DFT results

crystal; symmetry; method; shear modulus [GPa]; Young's modulus [GPa]
Bi2Au3Rb3; #166; r2SCAN+rVV10; 10; 25